PBEsol on HSE06 geometries run on 4H-silicon carbide (P6₃mc, No. 186), N-B pair (N_{C}–B_{C}), 4H polytype, charge +1, spin 1/2, on the hexagonal site of C and the quasi-cubic site of C, about C1 symmetry, nucleus: Si with 3 C at 1.89 to 1.90 Å and 1 B at 1.92 Å, 1.92 Å from the atom with the most spin finished: net spin on the atom (in its Voronoi cell) = 0.006 electrons
r2SCAN+rVV10 run on bare Cu(111), RuO4 adsorbed on a full inhibitor layer of butanethiol (bound by BuSH → C4H9S* + ½ H2; 6.1 per nm²), less one molecule per cell,, 1.48 nm² cell finished: shortest distance from the molecule's O to the surface's Cu = 1.92 Å, height of the precursor's Ru above the undisturbed layer's top heavy atom = -4.3 Å, net Bader charge of the adsorbed molecule = -1.47 e